Simulation summary

Calculations on the reaction Ir(EtCp)(chd)* → Ir(chd)* + (EtCp)* on Ir(211) precovered with 7.7 NH per nm² (1.82 nm² cell, chd: 1,3-cyclohexadiene) with rev-vdW-DF2 (remark: this method missed its lab check on clean surfaces' barriers) yield an energy of the transition state relative to the gas-phase reactant of -1.53 eV.